Calculated properties

crystal & case & functional & remark & result \\
\hline
amorphous In-Ga-Zn oxide (In:Ga:Zn = 1:4:1) & In atom (with a share of the trapped electrons; neighbours O at 2.15, 2.16, 2.23 and 2.32 Å; nearest metal Ga at 2.97 Å; 1.83 Å from the defect) at an O vacancy (charge 0; the missing O was bonded to 1 In and 2 Ga; nearest metals Ga at 1.8 Å, In at 1.8 Å, Ga at 2.6 Å, Ga at 3.3 Å and Ga at 3.3 Å) & LAK on r²SCAN geometries & such values missed their lab check, which had only other elements; a learned potential made the glass & ¹¹⁵In nuclear quadrupole coupling constant (C_Q) -102 MHz; asymmetry parameter of the nuclear quadrupole interaction 0.47 \\
non-crystalline In–Ga–Zn oxide with [In]:[Ga]:[Zn] = 2:1:2 & In atom (bonded to 6 O; to 5 O without the defect; 2.81 Å from the defect) at an O vacancy holding two H (charge +2; as one H on metal and a hydroxyl; the missing O was bonded to 2 In and 1 Zn; nearest metals In at 1.8 Å, Zn at 2.5 Å, Zn at 2.7 Å, In at 2.8 Å and Zn at 3.2 Å) & r2SCAN & such values missed their lab check, which had only other elements; a learned potential made the glass; the structure isn't a minimum in HSE06; includes a lasting rearrangement of the glass & ¹¹⁵In nuclear quadrupole coupling constant (C_Q) 320 MHz; asymmetry parameter of the nuclear quadrupole interaction 0.44 \\
amorphous In-Ga-Zn oxide (In:Ga:Zn = 5:1:6) & In atom (bonded to 5 O; 2.64 Å from the defect) at an O vacancy holding one H (charge -1; as H on metal; the missing O was bonded to 3 In and 1 Ga; nearest metals In at 2.2 Å, In at 2.6 Å, Ga at 2.7 Å, In at 2.8 Å and In at 3.3 Å) & r2SCAN & such values missed their lab check, which had only other elements; a learned potential made the glass; it may ionize in a larger cell; metals trap two of the electrons, and in HSE06 such forms are almost never as stable as charge +1 & ¹¹⁵In nuclear quadrupole coupling constant (C_Q) -328 MHz; asymmetry parameter of the nuclear quadrupole interaction 0.78 \\
amorphous In-Ga oxide (In:Ga = 1:2) & In atom (bonded to 5 O; 3.05 Å from the defect) at interstitial H (charge +1; as a hydroxyl; nearest metals Ga at 2.3 Å, Ga at 2.4 Å, In at 2.5 Å, Ga at 3.0 Å and In at 3.0 Å) & LAK on r²SCAN geometries & such values missed their lab check, which had only other elements; a learned potential made the glass & ¹¹⁵In nuclear quadrupole coupling constant (C_Q) 293 MHz \\
In-Ga-O in the amorphous phase (In:Ga at. ratio 3:1) & In atom (neighbours O at 2.11, 2.12, 2.14, 2.17, 2.21 and 2.57 Å; nearest metal In at 3.22 Å; 2.6 Å from the defect) at interstitial H (charge +1; as a hydroxyl; nearest metals Ga at 2.4 Å, In at 2.6 Å, In at 2.7 Å, In at 2.8 Å and In at 3.1 Å) & LAK on r²SCAN geometries & such values missed their lab check, which had only other elements; a learned potential made the glass & ¹¹⁵In nuclear quadrupole coupling constant (C_Q) -144 MHz; asymmetry parameter of the nuclear quadrupole interaction 0.39 \\
In-Ga-O in the amorphous phase (In:Ga at. ratio 1:1) & In atom (bonded to 5 O; 3.34 Å from the defect) at an O vacancy holding one H (charge +1; as H on metal; the missing O was bonded to 3 In and 1 Ga; nearest metals In at 2.5 Å, In at 2.5 Å, In at 2.7 Å, Ga at 2.7 Å and In at 3.0 Å) & r2SCAN & such values missed their lab check, which had only other elements; a learned potential made the glass; includes a lasting rearrangement of the glass & ¹¹⁵In nuclear quadrupole coupling constant (C_Q) 297 MHz; asymmetry parameter of the nuclear quadrupole interaction 0.78 \\
non-crystalline In–Ga–Zn oxide with [In]:[Ga]:[Zn] = 3:1:1 & In atom (with a share of the trapped electrons; neighbours O at 2.15, 2.17, 2.23, 2.32 and 2.33 Å; nearest metal Ga at 3.03 Å; 1.99 Å from the defect) at an O vacancy with one H 2.2 Å away (charge -1; as H on metal; the missing O was bonded to 4 In; the metals nearest to the vacant site are In at 1.8 Å, In at 2.0 Å, In at 2.4 Å, In at 2.6 Å and In at 3.7 Å) & r2SCAN & such values missed their lab check, which had only other elements; a learned potential made the glass; it may ionize in a larger cell; metals trap two of the electrons, and in HSE06 such forms are almost never as stable as charge +1 & ¹¹⁵In nuclear quadrupole coupling constant (C_Q) 64 MHz; asymmetry parameter of the nuclear quadrupole interaction 0.53 \\
In-Ga-O in the amorphous phase (In:Ga at. ratio 2:1) & In atom (bonded to 5 O; 2.32 Å from the defect) at an O vacancy with one H 4.3 Å away (charge -1; as H on metal; the missing O was bonded to 2 In and 1 Ga; the metals nearest to the vacant site are In at 1.8 Å, In at 2.0 Å, In at 2.2 Å, In at 2.3 Å and In at 3.8 Å) & r2SCAN & such values missed their lab check, which had only other elements; a learned potential made the glass; it may ionize in a larger cell; metals trap two of the electrons, and in HSE06 such forms are almost never as stable as charge +1 & ¹¹⁵In nuclear quadrupole coupling constant (C_Q) 195 MHz; asymmetry parameter of the nuclear quadrupole interaction 0.73 \\
amorphous In2O3 & In atom (bonded to 6 O at 2.07 to 2.27 Å), defect-free, quenched sample 7 & HSE06 on r²SCAN geometries & such values missed their lab check, which had only other elements; a learned potential made the glass & ¹¹⁵In nuclear quadrupole coupling constant (C_Q) 99 MHz \\
non-crystalline In–Ga–Zn oxide with [In]:[Ga]:[Zn] = 2:3:1 & In atom (bonded to 6 O at 2.16 to 2.34 Å), quenched structure 3, no defects & HSE06 on r²SCAN geometries & such values missed their lab check, which had only other elements; a learned potential made the glass & ¹¹⁵In nuclear quadrupole coupling constant (C_Q) 105 MHz \\
In-Zn-O in the amorphous phase (In:Zn at. ratio 2:1) & In atom (with a share of the trapped electrons; neighbours O at 2.21, 2.22, 2.25 and 2.36 Å; nearest metal Zn at 2.72 Å; 1.84 Å from the defect) at an O vacancy with one H 3.8 Å away (charge -1; as H on metal; the missing O was bonded to 3 In and 1 Zn; the metals nearest to the vacant site are Zn at 1.8 Å, In at 1.8 Å, In at 2.2 Å, Zn at 2.9 Å and In at 3.2 Å) & r2SCAN & such values missed their lab check, which had only other elements; a learned potential made the glass; it may ionize in a larger cell; metals trap two of the electrons, and in HSE06 such forms are almost never as stable as charge +1 & ¹¹⁵In nuclear quadrupole coupling constant (C_Q) -321 MHz; asymmetry parameter of the nuclear quadrupole interaction 0.85 \\
amorphous In-Ga-Zn oxide (In:Ga:Zn = 3:2:1) & In atom (bonded to 5 O; 3.63 Å from the defect) at interstitial H (charge +1; as a hydroxyl; nearest metals Ga at 2.5 Å, In at 2.6 Å, Ga at 2.6 Å, In at 2.7 Å and In at 2.8 Å) & LAK on r²SCAN geometries & such values missed their lab check, which had only other elements; a learned potential made the glass & ¹¹⁵In nuclear quadrupole coupling constant (C_Q) 295 MHz \\
In-Zn-O in the amorphous phase (In:Zn at. ratio 5:1) & In atom (bonded to 6 O at 2.04 to 2.42 Å), quenched structure 6, no defects & HSE06 on r²SCAN geometries & such values missed their lab check, which had only other elements; a learned potential made the glass & ¹¹⁵In nuclear quadrupole coupling constant (C_Q) -309 MHz \\
non-crystalline In–Ga–Zn oxide with [In]:[Ga]:[Zn] = 2:1:3 & In atom (bonded to 6 O; 3.60 Å from the defect) at interstitial H (charge +1; as a hydroxyl; nearest metals Zn at 2.3 Å, Ga at 2.5 Å, Ga at 2.6 Å, In at 2.6 Å and In at 2.9 Å) & HSE06 on r²SCAN geometries & such values missed their lab check, which had only other elements; a learned potential made the glass; the sign means little, as η is near 1 & ¹¹⁵In nuclear quadrupole coupling constant (C_Q) -189 MHz \\
non-crystalline In–Ga–Zn oxide with [In]:[Ga]:[Zn] = 5:1:3 & In atom (bonded to 6 O; 3.89 Å from the defect) at an O vacancy holding one H (charge +1; as H on metal; the missing O was bonded to 2 In and 2 Zn; nearest metals Zn at 1.9 Å, Zn at 2.0 Å, In at 2.2 Å, In at 2.4 Å and Ga at 3.3 Å) & LAK on r²SCAN geometries & such values missed their lab check, which had only other elements; a learned potential made the glass & ¹¹⁵In nuclear quadrupole coupling constant (C_Q) 100 MHz \\
In-Zn-O in the amorphous phase (In:Zn at. ratio 1:2) & In atom (bonded to 6 O; 3.47 Å from the defect) at an O vacancy holding one H (charge +1; as H on metal; the missing O was bonded to 4 Zn; nearest metals Zn at 1.9 Å, Zn at 1.9 Å, Zn at 2.0 Å, Zn at 2.5 Å and Zn at 3.5 Å) & LAK on r²SCAN geometries & such values missed their lab check, which had only other elements; a learned potential made the glass; the sign means little, as η is near 1 & ¹¹⁵In nuclear quadrupole coupling constant (C_Q) -218 MHz \\
non-crystalline In–Ga–Zn oxide with [In]:[Ga]:[Zn] = 4:1:1 & In atom (bonded to 5 O; 2.58 Å from the defect) at interstitial H (charge -1; as a hydroxyl; nearest metals Ga at 2.5 Å, Ga at 2.5 Å, In at 2.6 Å, In at 2.7 Å and In at 2.8 Å) & LAK on r²SCAN geometries & such values missed their lab check, which had only other elements; a learned potential made the glass; the structure isn't a minimum in HSE06; metals trap two of the electrons, and in HSE06 such forms are almost never as stable as charge +1 & ¹¹⁵In nuclear quadrupole coupling constant (C_Q) 216 MHz \\
non-crystalline In–Ga–Zn oxide with [In]:[Ga]:[Zn] = 10:1:1 & In atom (bonded to 5 O; to 6 O without the defect; 2.80 Å from the defect) at an O vacancy holding one H (charge -1; as H on metal; the missing O was bonded to 3 In and 1 Ga; nearest metals In at 1.8 Å, Ga at 1.9 Å, In at 2.4 Å, In at 2.8 Å and In at 3.4 Å) & r2SCAN & such values missed their lab check, which had only other elements; a learned potential made the glass; it may ionize in a larger cell; metals trap two of the electrons, and in HSE06 such forms are almost never as stable as charge +1 & ¹¹⁵In nuclear quadrupole coupling constant (C_Q) 310 MHz; asymmetry parameter of the nuclear quadrupole interaction 0.30 \\
In-Zn-O in the amorphous phase (In:Zn at. ratio 1:1) & In atom (bonded to 5 O; 2.67 Å from the defect) at interstitial H (charge -1; as H on metal; nearest metals In at 1.8 Å, In at 2.7 Å, Zn at 2.9 Å, In at 2.9 Å and Zn at 3.5 Å) & LAK on r²SCAN geometries & such values missed their lab check, which had only other elements; a learned potential made the glass; the structure isn't a minimum in HSE06; usually not the lowest form at this charge & ¹¹⁵In nuclear quadrupole coupling constant (C_Q) -220 MHz \\
In-Zn-O in the amorphous phase (In:Zn at. ratio 1:3) & In atom (bonded to 5 O; 2.98 Å from the defect) at interstitial H (charge -1; as H on metal; nearest metals Zn at 1.6 Å, Zn at 1.7 Å, In at 3.0 Å, Zn at 3.0 Å and In at 3.1 Å) & HSE06 on r²SCAN geometries & such values missed their lab check, which had only other elements; a learned potential made the glass; the structure isn't a minimum in HSE06; usually not the lowest form at this charge & ¹¹⁵In nuclear quadrupole coupling constant (C_Q) 229 MHz \\
non-crystalline In–Ga–Zn oxide with [In]:[Ga]:[Zn] = 3:1:2 & In atom (bonded to 5 O and 1 H; to 6 O without the defect; 2.07 Å from the defect) at an O vacancy holding one H (charge -1; as H on metal; the missing O was bonded to 1 In, 1 Ga and 2 Zn; nearest metals Ga at 2.0 Å, Zn at 2.1 Å, Zn at 2.1 Å, In at 2.5 Å and Ga at 3.3 Å) & r2SCAN & such values missed their lab check, which had only other elements; a learned potential made the glass; it may ionize in a larger cell; metals trap two of the electrons, and in HSE06 such forms are almost never as stable as charge +1 & ¹¹⁵In nuclear quadrupole coupling constant (C_Q) -164 MHz; asymmetry parameter of the nuclear quadrupole interaction 0.37 \\
non-crystalline In–Ga–Zn oxide with [In]:[Ga]:[Zn] = 1:3:6 & In atom (bonded to 5 O; 3.35 Å from the defect) at interstitial H (charge -1; as H on metal; nearest metals Zn at 1.6 Å, Zn at 1.8 Å, Zn at 2.6 Å, Ga at 2.9 Å and Ga at 3.4 Å) & LAK on r²SCAN geometries & such values missed their lab check, which had only other elements; a learned potential made the glass; usually not the lowest form at this charge; includes a lasting rearrangement of the glass & ¹¹⁵In nuclear quadrupole coupling constant (C_Q) 328 MHz \\
non-crystalline In–Ga–Zn oxide with [In]:[Ga]:[Zn] = 1:1:4 & In atom (bonded to 6 O at 2.09 to 2.24 Å), quenched structure 5, no defects & HSE06 on r²SCAN geometries & such values missed their lab check, which had only other elements; a learned potential made the glass & ¹¹⁵In nuclear quadrupole coupling constant (C_Q) -174 MHz \\
non-crystalline In–Ga–Zn oxide with [In]:[Ga]:[Zn] = 2:1:1 & In atom (bonded to 5 O; to 6 O without the defect; 2.31 Å from the defect) at an O vacancy holding one H (charge +1; as H on metal; the missing O was bonded to 3 In; nearest metals In at 1.9 Å, In at 2.1 Å, In at 2.3 Å, In at 3.1 Å and Ga at 3.3 Å) & r2SCAN & such values missed their lab check, which had only other elements; a learned potential made the glass & ¹¹⁵In nuclear quadrupole coupling constant (C_Q) 222 MHz; asymmetry parameter of the nuclear quadrupole interaction 0.64 \\
non-crystalline In–Ga–Zn oxide with [In]:[Ga]:[Zn] = 1:3:2 & In atom (neighbours O at 2.09, 2.12, 2.14 and 2.22 Å; H at 1.79 Å; nearest metal Zn at 3.03 Å; 1.79 Å from the defect) at an O vacancy with one H 2.5 Å away (charge -1; as H on metal; the missing O was bonded to 2 In, 1 Ga and 1 Zn; the metals nearest to the vacant site are In at 1.8 Å, In at 1.9 Å, Ga at 2.3 Å, Zn at 2.5 Å and Zn at 3.7 Å) & LAK on r²SCAN geometries & such values missed their lab check, which had only other elements; a learned potential made the glass; metals trap two of the electrons, and in HSE06 such forms are almost never as stable as charge +1 & ¹¹⁵In nuclear quadrupole coupling constant (C_Q) -105 MHz; asymmetry parameter of the nuclear quadrupole interaction 0.62 \\
amorphous InGaZnO4 generated with a cooling rate of 3 K/ps & In atom (with a share of the trapped electrons; neighbours O at 2.20, 2.27, 2.28, 2.29 and 2.41 Å; nearest metal Ga at 2.86 Å; 1.78 Å from the defect) at an O vacancy with one H 2.3 Å away (charge -1; as H on metal; the missing O was bonded to 2 In and 1 Ga; the metals nearest to the vacant site are Ga at 1.4 Å, In at 1.8 Å, In at 2.2 Å, Ga at 3.3 Å and Zn at 3.5 Å) & r2SCAN & such values missed their lab check, which had only other elements; a learned potential made the glass; metals trap two of the electrons, and in HSE06 such forms are almost never as stable as charge +1 & ¹¹⁵In nuclear quadrupole coupling constant (C_Q) -212 MHz; asymmetry parameter of the nuclear quadrupole interaction 0.85 \\
non-crystalline In–Ga–Zn oxide with [In]:[Ga]:[Zn] = 1:1:2 & In atom (bonded to 5 O; 3.68 Å from the defect) at an O vacancy (charge +2; the missing O was bonded to 2 In and 2 Zn; nearest metals Zn at 2.3 Å, In at 2.3 Å, In at 2.3 Å, Zn at 2.8 Å and Zn at 3.2 Å) & LAK on r²SCAN geometries & such values missed their lab check, which had only other elements; a learned potential made the glass & ¹¹⁵In nuclear quadrupole coupling constant (C_Q) 174 MHz \\